First-principles data

YLiGa (C2/m, No. 12)
functional: DFT (PBEsol)
DOS within ~0.2 eV of EF: 0.598 states/eV per atom
modulus of rigidity (Hill average): 23.81 GPa
Hill Young's modulus EH: 62.18 GPa
Poisson's ratio (Voigt–Reuss–Hill average): 0.305
polycrystalline longitudinal sound velocity: 4.320 km s⁻¹
transverse sound velocity vt of the polycrystalline aggregate: 2.286 km s⁻¹

Ca2ZrTiN4 (P4mm, No. 99)
functional: HSE06 hybrid DFT
calculated Eg (direct): 2.178 eV
directionally averaged hole effective mass (harmonic mean): 0.569 m0

CuCd2GaS4 (I-42m), -1% uniaxial strain along [001]
functional: DFT (PBEsol)
V/N: 21.4 A^3/atom

Ru3Ni3Ge2Si2 (Cm)
functional: r2SCAN meta-GGA
avg. NN distance at the Ru site (11 neighbors): 2.636 angstrom